Within LAK on r2SCAN+rVV10 geometries, 2H-WSe2 (P63/mmc) with Br on 1.56% of the Se sites (5.0×10²⁰ cm⁻³) (bulk layered crystal, periodic array of neutral dopants, at the undoped r2SCAN+rVV10 lattice, no spin-orbit coupling) (remark: not checked against measurements) is found to have a dopant scattering potential for electrons (rms matrix element times cell volume, between states 1.10 Å⁻¹ apart and 0.02 eV from the band edge) of 48 eV Å³.
Within PBEsol on HSE06 geometries, the Li–S complex (LiGa–SN) in gallium mononitride (charge 0, spin 1/2, about Cs symmetry, nucleus: Ga with 4 N at 1.94 to 1.95 Å, 3.52 Å from the atom with the most spin) (remark: the isotropic part lacks core polarization) is found to have an isotropic ⁶⁹Ga hyperfine coupling a of -13.3 MHz and an axial ⁶⁹Ga hyperfine coupling b (A∥ = a + 2b) of 0.53 MHz.